With BEEF-vdW, we obtain for Hf incorporated on the Ta sublattice in Ta2V3Rh in P63/mmc (1 in every 12 substituted) (remark: doubtful: it includes the strain energy of another functional's geometry) a ΔE_sub of -0.16 eV. Calculations on a neutral Ga-on-In antisite in CdInGaSe2Te2 in C2 (35-atom cell) with DFT (r2SCAN) yield a theoretical largest eigenvalue gap in the neighborhood of the Fermi level of 1.406 eV and a theoretical energy gap between occupied and unoccupied states of 1.406 eV. With r²SCAN+rVV10, we obtain for the MgNiP(100) surface in P4/nmm (d_slab = 9.4 Å) a theoretical band gap of 0.00 eV. With r²SCAN+SOC, we obtain for the ScPd2Ga(10-10) surface in P63/mmc (d_slab = 3.7 Å) a workfunction of 3.90 eV. With rVV10, we obtain for YCu2Sb2S2O4 in I4/mmm a near-Fermi-level density of states (DOS, window half-width ≈ 0.4 eV) of 0.342 states/eV per atom. Calculations on Hf2NbAl in Cmcm with DFT (PBEsol) yield an atomic volume of 18.8 Å3/atom. Calculations on the Ba4CuZn(110) surface in P4/mmm (d_slab = 11.3 Å) with hybrid DFT (HSE06) yield a near-Fermi-level density of states (DOS, window half-width ≈ 0.2 eV) of 0.902 states/eV per atom. Calculations on CsK2I3 in I4/mmm with DFT (PBEsol) yield an atomic volume of 47.9 Å3/atom. With DFT (PBEsol), we obtain for a (010)-cut slab of Mn5Fe (t ≈ 11 Å, outermost Mn atoms replaced with V) a workfunction of 5.10 eV. With DFT (r2SCAN), we obtain for MgHg2Te3 in Cmc21 a hole effective mass mh* harmonically averaged over directions of 0.195 mₑ. Calculations on FePt3Ga in C2/c with DFT (PBEsol) yield a ΔEf of -0.36 eV per atom. With DFT-LDA, we obtain for SnSi3CGe3 in Pmm2 a near-Fermi-level density of states (DOS, window half-width ≈ 0.4 eV) of 0.142 states/eV per atom. With rev-vdW-DF2, we obtain for ZrW2MoSe5S3 in Pm a reflectance at 589 nm of 38.87 %, an index of refraction n for 589 nm light of 4.165, an index of refraction n for 193 nm light of 1.770 and an Im(ñ) at 193 nm of 2.192. With hybrid DFT (HSE06), we obtain for the Ta8Sn(100) surface in I4/mmm (d_slab = 4.9 Å) (remark: doubtful) a workfunction of 3.58 eV. Calculations on Mn substituting for Co (site 1 of 2) in Co4NiSi10 in I4/mmm (25% Mn) with v2-sregTM yield a near-Fermi-level density of states (DOS, window half-width ≈ 0.4 eV) of 0.353 states/eV per atom, an electron spin polarization in an energy window around EF of -20.13 %, a total magnetization of the cell of 2.114 Bohr magnetons and a max. atomic spin moment ms of 2.002 Bohr magnetons. Calculations on a neutral As interstitial in Ga6AlAsSb6 in R3m (42-atom cell, from the pure elements) with PET-MAD-S 1.6 (machine-learned potential) yield a defect formation energy of 2.26 eV. With DFT (PBEsol), we obtain for NiAgRuCu2Al5 in Cm (remark: doubtful: the cell and its end members may not have kept one structure) a mixing energy relative to NiAg2Cu2Al5 and NiRu2Cu2Al5 in the Cm structure of -7.690 meV per atom. With r²SCAN+D3(BJ), we obtain for a neutral Nb-on-Na antisite in Na3NbSe4 in I-43m (32-atom cell) a theoretical largest eigenvalue gap in the neighborhood of the Fermi level of 0.561 eV and a theoretical energy gap between occupied and unoccupied states of 0.016 eV. Calculations on N incorporated on the S sublattice (site 5 of 7) in Cd2Zn5S7 in R3m (1 in every 21 substituted) with DFT (r2SCAN) yield an a-axis lattice constant of 3.854 angstrom, a cell parameter along the c axis of 67.37 angstrom, an average distance from the dopant site to its 4 nearest neighbors of 1.981 angstrom and a relative change in volume per atom of -2.377 %. Calculations on the K5AuCl4(010) surface in C2/m (d_slab = 8.9 Å) with DFT (PBEsol) yield an E_vac − E_CBM of 1.54 eV. Calculations on Ba2HfNbO6 in Fm-3m with MACE-MPA-0 (machine-learned potential) yield a Voigt–Reuss–Hill shear modulus of 79.74 GPa, a polycrystalline Young's modulus (Hill) of 203.9 GPa, an elastic tensor component C11 of 285.6 GPa, an elastic tensor component C12 of 87.69 GPa, an elastic tensor component C44 of 69.00 GPa and a ν (Hill average) of 0.279. With DFT (r2SCAN), we obtain for the LaPt2Ga(11-20) surface in P63/mmc (d_slab = 10.9 Å) an average distance from each atom to its closest neighbor of 2.670 angstrom, a film thickness (nucleus to nucleus) of 8.872 angstrom and a shortest nearest-neighbor distance of 2.531 angstrom. With DFT (r2SCAN), we obtain for the (010) surface of ZnGePAs in Cc (11.8 Å film) a surface formation energy of 0.79 J/m2. With MACE-MPA-0 (machine-learned potential), we obtain for the TiW2NbO8(010) surface in Imm2 (d_slab = 6.9 Å) a surface formation energy of 0.69 J/m2.